DFT results

| compound | space group | system | theory | remark | rigid ΔW$_{sep}$ per N atom (doped minus pure crystal) [eV] | rigid-block cohesive strength estimated at the separation of maximum traction in r2SCAN [GPa] | relative change in peak traction compared with the pure crystal, estimated at the r2SCAN peak opening [%] |
|---|---|---|---|---|---|---|---|
| cobalt silicide CoSi$_2$ | Fm$\bar{3}$m | cleavage through a sheet of N on Si sites in the (111) plane, fluorite-type structure, 2.05 N per nm² or 1 per 4 primitive cells of the plane, neutral cell, cut between atomic planes 1.53 Å apart, with Si outermost on both sides | PBEsol on rescaled r2SCAN geometries | not checked against measurements; may be of another magnetic state | 0.22 | 30.8 | 5.6 |